Calculated properties

r2SCAN with HSE06 band edges predicts that B on Ta's site in Ta3N5 [Cmcm] (on the 8f site with 6 N neighbours at a mean 2.09 Å, with the pure elements as reservoirs) (remark: not checked against measurements) has a formation energy ΔE_f with the Fermi level at the center of the bandgap of 4.28 eV and a thermodynamically stable charge state at E_F = E_VBM + E_g/2 of 4 e.